Computed values

Within MACE-MPA-0 (machine-learned potential), Sn2Ge2Te3Se [Cm] is found to have a ΔH_f of -0.2 eV atom⁻¹. Within PET-OMat-S (machine-learned potential), VLi6Br2Cl6 [Fm-3m] is found to have a ΔH_f of -1.8 eV atom⁻¹. Within PBEsol, Hf4Nb2C3N3 [Pm] is found to have a ΔH_f of -1.4 eV atom⁻¹. Within PBE, Ti2HfN3 [Immm] is found to have a ΔH_f of -1.7 eV atom⁻¹. Within r2SCAN, Ga2InAlSb4 [P-42m] is found to have a ΔH_f of -0.2 eV atom⁻¹. YMn6Ge6 [P6/mmm] was studied in MACE-MPA-0 (machine-learned potential), where its ΔH_f equals -0.4 eV atom⁻¹. Within PBE, NbAsBr [Cm] (remark: doubtful: the cells may differ in a second way, such as a distortion that only some of them made, so their differences needn't come from the stated change) is found to have a ΔH_f of -0.4 eV atom⁻¹. Within RPBE, alpha-PbO [P4/nmm] (remark: doubtful: it includes the strain energy of another functional's geometry) is found to have a ΔH_f of -1.0 eV atom⁻¹. As measured, it has a formation enthalpy of -218.99 kJ/mol (α, red, tetragonal, 298.15 K). PtNiGeSi [P21/m] was studied in PET-OMat-S (machine-learned potential), where its ΔH_f equals -0.5 eV atom⁻¹. Within MACE-MPA-0+D3(BJ) (machine-learned potential), NaMo3Se3 [P63/m] is found to have a ΔH_f of -0.6 eV atom⁻¹. Within SCAN, TiHfSr2O6 [I4/m] (remark: doubtful: it includes the strain energy of another functional's geometry) is found to have a ΔH_f of -3.6 eV atom⁻¹. Within MACE-MPA-0 (machine-learned potential), Li2CO3 [C2/m] is found to have a ΔH_f of -2.0 eV atom⁻¹. Experiment gives Li2CO3 (C2/c) a formation enthalpy of -1215.9 kJ/mol (298 K). Ga3Te4 [Fd-3m] was studied in PBE, where its ΔH_f equals -0.2 eV atom⁻¹. MoWAl [I4mm] was studied in PET-OMat-S (machine-learned potential), where its ΔH_f equals -0.1 eV atom⁻¹. Within vdW-DF2, Al2NiCo [P21] (remark: doubtful: it includes the strain energy of another functional's geometry) is found to have a ΔH_f of -0.5 eV atom⁻¹. GeBi2SeTe3 [R3m] was studied in PET-MAD-S 1.6 (machine-learned potential) (remark: doubtful: it includes the strain energy of another functional's geometry), where its ΔH_f equals -0.2 eV atom⁻¹. A 2D form of WS2 [P63/mmc] (1 layer) was studied in SevenNet-l3i5+D3(BJ) (machine-learned potential), where its ΔH_f equals -0.9 eV atom⁻¹. Within PET-OMAD-S+D3(BJ) (machine-learned potential), zinc-blende MgTe is found to have a ΔH_f of -0.8 eV atom⁻¹. When MgTe (phase not stated) is measured, the formation enthalpy is -209.3 kJ/mol (298.15 K). Within PBE, Mo3WS4Te4 [Pm] (remark: doubtful: it includes the strain energy of another functional's geometry) is found to have a ΔH_f of -0.4 eV atom⁻¹. Within r2SCAN, TaSi5C6 [P3m1] is found to have a ΔH_f of -0.2 eV atom⁻¹. Within LDA, Al2Ga3As5 [Imm2] (remark: doubtful: it includes the strain energy of another functional's geometry) is found to have a ΔH_f of -0.4 eV atom⁻¹. Within PET-MAD-S 1.6 (machine-learned potential), Au3Na3Sb2 [R-3m] is found to have a ΔH_f of -0.4 eV atom⁻¹. Within WC, Ge7C [P-43m] (remark: doubtful: it includes the strain energy of another functional's geometry) is found to have a ΔH_f of 0.3 eV atom⁻¹. Within PET-OMat-S (machine-learned potential), V2MnCoSb2 [R3m] is found to have a ΔH_f of -0.2 eV atom⁻¹. AlScYLaO6 [R3] was studied in SevenNet-l3i5 (machine-learned potential), where its ΔH_f equals -3.4 eV atom⁻¹. AgCoSb2 [P-3m1] was studied in SevenNet-0 (machine-learned potential), where its ΔH_f equals -0.1 eV atom⁻¹. A 2D form of Ga6Se3TeS2 was studied in r2SCAN, where its ΔH_f equals -0.7 eV atom⁻¹. Within r2SCAN, Pt4Pd2Ge3 [Amm2] is found to have a ΔH_f of -0.5 eV atom⁻¹. Within PBE+D3(BJ), a 2D form of Pt2Se3Te [P3m1] (1 layer) is found to have a ΔH_f of -0.3 eV atom⁻¹. Bi4Se4IBr3 [Pm] was studied in PET-OMAD-S (machine-learned potential), where its ΔH_f equals -0.6 eV atom⁻¹. Within PBEsol, K2FCl [Pma2] (remark: doubtful: it includes the strain energy of another functional's geometry) is found to have a ΔH_f of -2.3 eV atom⁻¹. InGaN2 [Pmn21] was studied in RPBE (remark: doubtful: it includes the strain energy of another functional's geometry), where its ΔH_f equals -0.1 eV atom⁻¹.